According to HSE06 on r²SCAN geometries, an O atom (bonded to 2 In, 1 Ga and 1 Zn at 1.84 to 2.20 Å) in amorphous InGaZnO4 (cooled at 270 K/ps) (defect-free, quenched sample 7) (remark: such values missed their lab check; a learned potential made the glass) has a ¹⁷O quadrupolar coupling constant C_Q of 3.19 MHz.